β-Si₃N₄ (space group P6₃/m), V_Si defect, charge -3, spin 1/2, about Cs symmetry, nucleus: N with 3 Si at 1.72 to 1.78 Å, 2.83 Å from the atom with the most spin by r2SCAN on HSE06 geometries (remark: in a test radical the isotropic part was over 25% off the all-electron value) → isotropic hyperfine parameter A_iso of ¹⁴N 3.69 MHz, nitrogen-14 anisotropic hyperfine parameter (A∥ − a)/2 0.87 MHz